Calculated properties

When the metal atom (of those within 4 Å) whose 1s level changes most at interstitial H (charge +1) in InGaZnO4 (amorphous, low density, 5.24 g/cm³) is calculated with LAK ΔSCF on r²SCAN geometries (remark: not checked against measurements; a learned potential made the glass; without the cell's charged background, about 0.2 eV higher per unit of positive charge; some sites include a lasting rearrangement of the glass), the mean Zn 2p core-level binding-energy shift over the 4 sites bonded to 3 O (relative to the Zn mean in the defect-free film) is 0.58 eV and the mean Zn 2p core-level binding-energy shift over the 10 sites bonded to 4 O (relative to the Zn mean in the defect-free film) is 0.30 eV.